First-principles data

Task: estimate the TM result for In at the Ga position (In_Ga) (9-fold site) in hexagonal SrAu6Ga4 (P-6m2, hexagonal) (1/12 substitution) (remark: doubtful: it includes the strain energy of another functional's geometry).
Answer: substitutional energy 0.26 eV

Q: What does HSE06 give for Al at the Ta position (Al_Ta) in L12 TaCo3 (1/8 substitution) (remark: doubtful: it includes the strain energy of another functional's geometry)?
A: The substitutional energy is 0.12 eV.

Task: estimate the r²SCAN result for Se at the As position (Se_As) (site 3 of 3) in trigonal Al5BN3As3 (P3m1, trigonal) (1/12 substitution).
Answer: substitutional energy -0.25 eV

Task: estimate the AM05 result for Ge substituting for Al in AlSb (F-43m) (1 in 27) (remark: doubtful: it includes the strain energy of another functional's geometry).
Answer: substitutional energy 0.91 eV

Task: estimate the r²SCAN result for Sb at the Te position (Sb_Te) (site 4 of 6) in rhombohedral Cd6HgSeTe6 (R3m, rhombohedral) (1/18 substitution).
Answer: substitutional energy 1.20 eV

Task: estimate the HSE06 result for Zn at the Ga position (Zn_Ga) (site 4 of 5) in orthorhombic ordered In0.375Ga0.625P0.875As0.125 (Pmm2, orthorhombic) (1/10 substitution) (remark: doubtful: it includes the strain energy of another functional's geometry).
Answer: substitutional energy 1.09 eV

Q: What does GGA-PBEsol give for S at the O position (S_O) (next to 2 Ca, 1 La and 1 Nb) in rhombohedral Ca2LaNbO6 (R3, rhombohedral) (1/18 substitution)?
A: The substitutional energy is 2.96 eV.

Q: What does PET-OMat-S+D3(BJ) (machine-learned potential) give for Sb substituting for Te in K2TeS3 (P21/c) (1 in 4)?
A: The substitutional energy is 0.15 eV.

Q: What does TM give for Fe at the Sb position (Fe_Sb) (site 2 of 4) in rhombohedral Sb4Te3 (R-3m, rhombohedral) (1/32 substitution) (remark: doubtful: it includes the strain energy of another functional's geometry)?
A: The substitutional energy is 0.69 eV.

Task: estimate the LDA result for Pb at the Ge position (Pb_Ge) in monoclinic Cu2CdGeSe2Te2 (C2, monoclinic) (1/4 substitution) (remark: doubtful: it includes the strain energy of another functional's geometry).
Answer: substitutional energy 0.40 eV

Task: estimate the SevenNet-l3i5 (machine-learned potential) result for P at the Si position (P_Si) in tetragonal Al2SiSe (I-42d, tetragonal) (1/8 substitution).
Answer: substitutional energy -1.48 eV

Q: What does PET-OMAD-S (machine-learned potential) give for Si at the As position (Si_As) (site 1 of 2) in monoclinic ordered AlP0.375As0.25Sb0.375 (Cm, monoclinic) (1/4 substitution)?
A: The substitutional energy is 1.62 eV.

Task: estimate the MS-B86bl result for Hf at the Zr position (Hf_Zr) in tetragonal Zr4RhCo (I422, tetragonal) (1/16 substitution) (remark: doubtful: it includes the strain energy of another functional's geometry).
Answer: substitutional energy -0.04 eV

Q: What does BEEF-vdW give for Au at the Pd position (Au_Pd) (site 3 of 3) in tetragonal Sr2Pd4Sn3As (P-4m2, tetragonal) (1/16 substitution) (remark: doubtful: it includes the strain energy of another functional's geometry)?
A: The substitutional energy is 0.44 eV.

Task: estimate the GGA-PBEsol result for Pb at the Lu position (Pb_Lu) in zircon-type lutetium vanadate (1/6 substitution).
Answer: substitutional energy 7.95 eV

Task: estimate the MACE-MPA-0+D3(BJ) (machine-learned potential) result for Ge at the Ga position (Ge_Ga) (site 3 of 4) in orthorhombic ordered GaTe0.25Se0.75 (Pmn21, orthorhombic) (1/16 substitution).
Answer: substitutional energy 1.00 eV

Task: estimate the r²SCAN result for Rh at the Ti position (Rh_Ti) in tetragonal Sn2TiO4 (P42/mbc, tetragonal) (1/4 substitution).
Answer: substitutional energy 7.17 eV

Q: What does PET-MAD-S 1.6 (machine-learned potential) give for Ta at the Sr position (Ta_Sr) in orthorhombic SrRh2B2 (Fddd, orthorhombic) (1/8 substitution)?
A: The substitutional energy is 4.11 eV.

Q: What does PET-OMAD-S (machine-learned potential) give for Ca at the La position (Ca_La) in tetragonal LaFeIrSi2 (I-4m2, tetragonal) (1/5 substitution)?
A: The substitutional energy is 0.62 eV.

Q: What does GGA-PBEsol give for Fe at the Cu position (Fe_Cu) (site 3 of 3) in orthorhombic Y4CoCu3 (Pmm2, orthorhombic) (1/12 substitution)?
A: The substitutional energy is 0.75 eV.

Task: estimate the HSE06 result for Y at the La position (Y_La) (12-fold site) in tetragonal La5Ag2Sn (I4/mcm, tetragonal) (1/20 substitution).
Answer: substitutional energy -0.02 eV

Task: estimate the MACE-MPA-0+D3(BJ) (machine-learned potential) result for Pb at the Al position (Pb_Al) in orthorhombic ordered Ga1.5Al0.5NP (Amm2, orthorhombic) (1/4 substitution).
Answer: substitutional energy 2.79 eV

Task: estimate the GGA-PBEsol result for Ga at the Si position (Ga_Si) in tetragonal ordered ZnGe0.5Si0.5As2 (I-42m, tetragonal) (1/4 substitution).
Answer: substitutional energy -0.19 eV

Task: estimate the GGA-PBEsol result for Si at the Al position (Si_Al) in rhombohedral V7Al (R-3m, rhombohedral) (1/4 substitution).
Answer: substitutional energy -0.91 eV

Q: What does LDA give for Sb substituting for S (site 1 of 2) in SnS (P4/m) (1 in 16)?
A: The substitutional energy is 1.48 eV.

Task: estimate the r²SCAN result for Cs at the Ba position (Cs_Ba) (12-fold site) in tetragonal Ba2SrIn (P4mm, tetragonal) (1/16 substitution).
Answer: substitutional energy 0.44 eV

Q: What does HSE06 give for Cu at the Al position (Cu_Al) in CaF2-type platinum dialuminide (1/16 substitution) (remark: doubtful)?
A: The substitutional energy is 1.55 eV.

Q: What does PET-OMAD-S (machine-learned potential) give for Sc substituting for Ca in CaCuO2 (P4/mmm) (1 in 8)?
A: The substitutional energy is -1.46 eV.

Task: estimate the OFR2 result for Ga at the Al position (Ga_Al) in tetragonal MgZr6Al (P4/mmm, tetragonal) (1/4 substitution) (remark: doubtful: it includes the strain energy of another functional's geometry).
Answer: substitutional energy -0.09 eV

Task: estimate the r²SCAN result for Li substituting for Mg in CaMg2Au2 (I4/mmm) (1 in 10).
Answer: substitutional energy 0.04 eV

Task: estimate the GGA-PBEsol result for Al at the Ni position (Al_Ni) in tetragonal ZrNiSi (P4/nmm, tetragonal) (1/8 substitution).
Answer: substitutional energy 0.55 eV

Task: estimate the SOGGA result for La substituting for Ti in B2 TiRu (Pm-3m) (1 in 16) (remark: doubtful: it includes the strain energy of another functional's geometry).
Answer: substitutional energy 3.59 eV